Calculated properties

Rh₂RuSi₄ in I4₁/a, temperature: 300; Boltzmann equation in PET-MAD, on a structure that the potential relaxed and DFT didn't; coherence fraction κ_C/κ_L at 300 K (MLIP, BTE) 4.00 %; four-phonon scattering fraction for heat-carrying phonons at 300 K (BTE, MLIP) 4.0 %; Λ_50 at 300 K (phonon BTE, MLIP) 58.4 nm; κ_lat (a axis, 300 K, MLIP-BTE) 9.04 W/(m·K); lattice thermal conductivity along the b axis at 300 K from the Boltzmann transport equation with a machine-learning potential 9.04 W/(m·K); lattice thermal conductivity along [001] at 300 K obtained by solving the BTE with MLIP force constants 9.74 W/(m·K)
Mo₄TiMgCs₂O₁₆ in P-1; r²SCAN, harmonic; softest optical mode frequency at the Γ point (r2SCAN, negative for an unstable mode) 42 cm⁻¹; highest zone-centre mode frequency from r²SCAN, neglecting LO–TO splitting 994 cm⁻¹; min. cell-doubling phonon freq. (r2SCAN, imaginary as negative) 30 cm⁻¹; frequency of the most unstable phonon mode from r2SCAN (negative, or 0 if all modes are stable) 0 cm⁻¹; upper limit of the r2SCAN phonon spectrum 996 cm⁻¹; avg. phonon freq. (DFT, r2SCAN) 363 cm⁻¹